Computed values

According to r2SCAN, CuLuSe2 (C2/m) has a bulk modulus B of 59 GPa.
At the r2SCAN level, MgCaSe2 (P4/mmm) shows a crystal density of 3.917 g/cm^3, a mean nearest-neighbour distance of 2.866 Å, a lattice parameter a of 4.053 Å, a lattice parameter c of 5.736 Å and a minimum Mg–neighbor distance d_min of 2.866 Å.